Calculated properties

Formula, Case, Theory, Remark, Result
gas-phase reaction Ir(C5Me5)(chd) + H2 → IrH(chd) + C5Me5H, "chd: 1,3-cyclohexadiene", PBE0-D3(BJ), not checked against measurements, reaction enthalpy at 298 K 256.3 kJ mol⁻¹; reaction entropy at 298 K and 1 bar 88 J/(mol K)
gas-phase reaction P(NEtMe)3 → P(NHMe)(NEtMe)2 + C2H4, -, CCSD(T)//PBE0-D3(BJ), not checked against measurements, reaction enthalpy at 298 K 73.6 kJ mol⁻¹
gas-phase reaction CoCp(CO) + HOSiH2OSiH2OH → CoH(OSiH2OSiH2OH)Cp(CO), second reactant: a molecular model of a pair of neighbouring silanols; surface modeled: silica, PBE0-D3(BJ)//ωB97X-D3(BJ), not checked against measurements, enthalpy of reaction at 298 K 20.1 kJ mol⁻¹
gas-phase reaction Te(OtBu)2 → Te(OH)(OtBu) + Me2C=CH2, -, ωB97M-V//PBE0-D3(BJ), not checked against measurements, "reaction enthalpy at 298 K 69.4 kJ mol⁻¹; free energy change ΔG for the reaction at 298 K, 1 bar 11 kJ mol⁻¹; free energy change ΔG for the reaction at 500 K, 1 bar -31 kJ mol⁻¹; free energy change ΔG for the reaction at 700 K, 1 bar -72 kJ mol⁻¹"
gas-phase reaction PH2(iBu) → PH3 + Me2C=CH2, -, CCSD(T)//PBE0-D3(BJ), not checked against measurements, reaction enthalpy at 298 K 76.9 kJ mol⁻¹
vapor-phase ligand metathesis of NbI5 with AlH(CH3)2 giving NbHI4 and Al(CH3)2I, -, CCSD(T)//ωB97X-D3(BJ), not checked against measurements, enthalpy of reaction at 298 K -76.0 kJ mol⁻¹
gas-phase reaction Pd(acac)2 + H2O → Pd(OH)(acac) + Hacac, acac: acetylacetonato, PBE0-D3(BJ), not checked against measurements, reaction enthalpy at 298 K 170.7 kJ mol⁻¹; reaction entropy at 298 K and 1 bar 74 J/(mol K)
gas-phase addition of NH3 to RuO4 to form RuO2(NH2O)(OH), -, PBE0-D3(BJ)//ωB97X-D3(BJ), not checked against measurements, enthalpy of reaction at 298 K -36.9 kJ mol⁻¹
the gas-phase reaction RhF3 + SiH4 → RhHF2 + SiH3F, -, CCSD(T)//PBE0-D3(BJ), not checked against measurements; the program warned about an electronic state; a large T1 diagnostic, reaction enthalpy at 298 K -235.0 kJ mol⁻¹
the gas-phase reaction HfCpCl3 + cyclo[OSiH2OSiH2OSiH2] → Hf(OSiH2OSiH2OSiH2(cyclo[CHCHCHCHCH]))Cl3, second reactant: a molecular model of a siloxane ring of three Si; surface modeled: silica, PBE0-D3(BJ)//ωB97X-D3(BJ), "not checked against measurements; the new group bends back onto the metal, which a surface may not allow", enthalpy of reaction at 298 K 49.3 kJ mol⁻¹
gas-phase reaction Ti(C5Me5)(OMe)3 + NH3 → Ti(NH2)(OMe)3 + C5Me5H, -, ωB97M(2)//PBE0-D3(BJ), not checked against measurements, reaction enthalpy at 298 K 89.0 kJ mol⁻¹
gas-phase reaction Rh(MeCp)(chd) → Rh(cyclo[CH2CHCHCHCHCH]) + cyclo[C(CH3)CHCH2CHCH], "chd: 1,3-cyclohexadiene", RPBE//PBE0-D3(BJ), not checked against measurements; a ground state's spin is unsure, reaction enthalpy at 298 K 268.4 kJ mol⁻¹
formation of PtHCl3(CO)2 from PtCl2(CO)2 and HCl by gas-phase oxidative addition, -, ωB97M-V//ωB97X-D3(BJ), this method missed its lab check on transition metals' reaction enthalpies, enthalpy of reaction at 298 K 113.0 kJ mol⁻¹; reaction Gibbs energy Δ_rG at 100 °C and 1 bar 163.4 kJ mol⁻¹; reaction Gibbs energy Δ_rG at 200 °C and 1 bar 177.3 kJ mol⁻¹; reaction Gibbs energy Δ_rG at 300 °C and 1 bar 191.2 kJ mol⁻¹; reaction Gibbs energy Δ_rG at 400 °C and 1 bar 205.0 kJ mol⁻¹
"TaF5 + SiH3N(CH3)2 → Ta(N(CH3)2)F4 + SiH3F (ligand exchange, gas phase)", -, PW6B95-D3(BJ)//ωB97X-D3(BJ), not checked against measurements, enthalpy of reaction at 298 K -33.0 kJ mol⁻¹
the gas-phase reaction Cu(hfac)2 + H2 → CuH(hfac) + Hhfac, hfac: hexafluoroacetylacetonato, r²SCAN-D4//PBE0-D3(BJ), not checked against measurements, reaction enthalpy at 298 K 161.3 kJ mol⁻¹
the gas-phase reaction SbH2(OMe) → SbH3 + HCHO, -, ωB97M(2)//PBE0-D3(BJ), not checked against measurements, reaction enthalpy at 298 K 87.0 kJ mol⁻¹
the gas-phase reaction SiF3CH3 → SiF3CH2 + H, -, RPBE//PBE0-D3(BJ), not checked against measurements, reaction enthalpy at 298 K 408.2 kJ mol⁻¹
gas-phase reaction Ge(iPr)4 → GeH(iPr)3 + propene, -, r²SCAN-D4//PBE0-D3(BJ), not checked against measurements, reaction enthalpy at 298 K 93.8 kJ mol⁻¹
gas-phase reaction SiH2(NMe2)2 + NH3 → SiH2(NH2)(NMe2) + HNMe2, -, CCSD(T)//PBE0-D3(BJ), not checked against measurements, reaction enthalpy at 298 K 6.3 kJ mol⁻¹
the gas-phase oxidative addition Rh(acac) + HCl → RhH(acac)Cl, acac: acetylacetonate, CCSD(T)//ωB97X-D3(BJ), the same calculation in ωB97M-V missed its lab check on transition metals' reaction enthalpies; a ground state's spin is unsure, enthalpy of reaction at 298 K -171.4 kJ mol⁻¹
gas-phase reaction Al(acac)Cl2 → Al(acac)Cl + Cl, acac: acetylacetonate, r²SCAN+rVV10//PBE0-D3(BJ), not checked against measurements, reaction enthalpy at 298 K 517.7 kJ mol⁻¹
the gas-phase reaction Al(N(CH3)2)2(EtCp) → Al(N(CH3)2)2 + EtCp, -, CCSD(T)//PBE0-D3(BJ), not checked against measurements, reaction enthalpy at 298 K 313.6 kJ mol⁻¹
the gas-phase reaction (CH3)3CNH2 → CH3C(CH2)CH3 + NH3, -, r²SCAN+rVV10//PBE0-D3(BJ), not checked against measurements, reaction enthalpy at 298 K 64.1 kJ mol⁻¹
the gas-phase reaction Br2 → 2 Br, -, PBE0-D3(BJ), not checked against measurements, reaction enthalpy at 298 K 191.4 kJ mol⁻¹; reaction entropy at 298 K and 1 bar 105 J/(mol K)